DFT results

uncovered (111) face of platinum, surface Pt atom (bonded to 9 Pt, and to O of the adsorbate; level with the adsorbate-free surface's top heavy atom; one of 2 alike) beside the adsorbed product of the step OMe* → O* + CH3* (earlier: OMe is adsorbed alone), at a coverage of 0.94/nm²
functional: RPBE ΔSCF on r²SCAN+rVV10 geometries
remark: the program warned about the relaxation's electronic state; the product may have lower forms
core-level Pt 4f7/2 binding energy (from the Fermi level, calibrated to one measured line): 71.27 eV
core-level Pt 4f7/2 binding-energy shift (relative to the substrate's own line): 0.20 eV

clean Si0.5Ge0.5(100)-p(2×2) with buckled dimers, Pt atom (in C8H13Pt; bonded to 3 C, and to Ge of the surface) of reacted Pt(MeCp)Me3 (split into C8H13Pt (on Ge and Si) and CH3 (on Si)), at a coverage of 0.82/nm²
functional: PBEsol ΔSCF on r²SCAN+rVV10 geometries
remark: its lab check passed, but had no case like this; one random arrangement of the alloy; its calibration, in a metal, may not carry over; other products may be lower; less sure, as electrons probably drifted into a level that the hole pulls down; less sure for a transition metal in a compound
core-level Pt 4f7/2 binding energy (from the vacuum level of the adsorbate-free surface, calibrated to one measured line): 77.42 eV